GW (G0W0@r2SCAN) gives WMoZrO8 in Cm, no. 8 a median energy of optical transitions of 8.531 eV.

r2SCAN+SOC gives the (001) facet of NbGe in P213, no. 198 (12.7 Å film) an E_vac − EF of 4.10 eV.

HSEsol gives a neutral Sn-site vacancy (site 1 of 4) in Sn4GeSi9 in Cm, no. 8 (42-atom cell) a density of electronic states g(E) within roughly 0.4 eV on either side of the Fermi level of 0.132 states/eV per atom.

HSE06 hybrid DFT predicts that the (010) facet of AlInPSb in Cc, no. 9 (8.5 Å film) has an EA of 3.77 eV.

r2SCAN meta-GGA gives neutral Li on the Mn site in Mn2ZrLiSe6 in P-3m1, no. 164 (30-atom cell) a density of electronic states g(E) within roughly 0.4 eV on either side of the Fermi level of 0.314 states/eV per atom, an electron spin polarization in an energy window around EF of 67.26 %, a total spin magnetic moment of the cell of 15.15 μB and a maximum site-projected spin moment of 3.773 μB.

AM05 gives Zn2AuLaGe in I4mm, no. 107 a density of electronic states g(E) within roughly 0.2 eV on either side of the Fermi level of 0.412 states/eV per atom.

r2SCAN meta-GGA predicts that the (11-20) facet of Co2TiP2 in P-3m1, no. 164 (5.4 Å film) has an average nearest-neighbour interatomic distance of 2.188 Å, a film thickness (nucleus to nucleus) of 3.715 Å and a shortest interatomic contact of 2.081 Å.

PBEsol+D3 predicts that the (100) facet of SnRbCl3 in P21/m, no. 11 (11.0 Å film) has an ionization potential (IP) of 5.81 eV.